First-principles data

compound  space group  theory  remark  result
Co3(N2H4)2(N3)6  P21/c  r2SCAN shifted to the HSE06 gap  -  RI at 589 nm (vibration direction 5° from a) 1.69; RI at 589 nm (close to the ab-plane normal) 1.99; nb(589 nm) 2.07
U(HPO3)2  P-3m1  r2SCAN+rVV10  -  main component Vzz of the EFG tensor at H 1.72 ×10²¹ V/m²; H-site field-gradient asymmetry parameter 0.00; absolute value of eQV_zz/h at the hydrogen nucleus 0.119 MHz; position of the highest-frequency peak in the hydrogen NQR spectrum 0.089 MHz; main component Vzz of the EFG tensor at P -2.64 ×10²¹ V/m²; P-site field-gradient asymmetry parameter 0.11
MgInGa  P-62m  r²SCAN  -  PDOS(EF) of indium 5s orbitals per eV per atom of In 0.10; PDOS(EF) of indium 5p orbitals per eV per atom of In 0.26; PDOS(EF) of gallium 4s orbitals per eV per atom of Ga 0.050; PDOS(EF) of gallium 4p orbitals per eV per atom of Ga 0.49
monoclinic Br₃ClNb  C2/m, #12  r2SCAN+rVV10  -  energy above the hull (EAH) 14 meV atom⁻¹; E_coh per atom 3.69 eV atom⁻¹; mass per unit volume 4.44 g/cm3
hexagonal CrMn₂  P6₃/mmc, #194  r²SCAN  -  mean Bader atomic volume of chromium 14.3 Å³; mean Bader atomic volume of manganese 14.5 Å³
cubic NaNp₃O₁₂Tl₄  Im-3m, #229  r²SCAN  -  minimum Np–O interatomic distance 1.87 Å; minimum Na–O interatomic distance 2.45 Å; minimum Tl–O interatomic distance 3.05 Å
TiV3Ga2C2  P3m1  r²SCAN  -  cell volume per atom 12.2 Å³/atom
monoclinic Ba₂HoPaSb₄  P2/m, #10  r2SCAN+rVV10 shifted to the HSE06 gap  4f levels left out  computed absorption onset relative to the band gap 0.16 eV; energy at which direct absorption first reaches 10 per micrometre 1.04 eV; linear absorption coefficient (direct transitions, 589 nm) 38 per μm; photovoltaic efficiency limit of a 0.5 μm film from direct optical transitions 6.8 %